Ni on Mg's site in karrooite (MgTi2O5) (Cmcm) (in the growth that favours it most) was studied in r²SCAN with HSE06 band edges, where its formation energy with Fermi level in mid gap equals 0.32 eV.
Within r²SCAN with HSE06 band edges, niobium incorporated on the tungsten sublattice in low-temperature La2WO6 (Wyckoff 4a (0.05, 0.73, 0.82), at the chemical potential limit that most favors the defect) is found to have a formation energy with Fermi level in mid gap of 0.21 eV.
Silicon incorporated on the aluminum sublattice in AlTaO4 (Pbcn) (in the growth regime where the defect forms most readily) was studied in r²SCAN with HSE06 band edges (remark: further charges may be stable), where its formation energy with Fermi level in mid gap equals -0.88 eV.
Within r²SCAN with HSE06 band edges, oxygen incorporated on the nitrogen sublattice in Mg3N2 (Ia-3) (24d site (0.28, 0, 0.25), growth conditions most favorable to the defect) (remark: further charges may be stable) is found to have a formation energy with Fermi level in mid gap of -0.20 eV.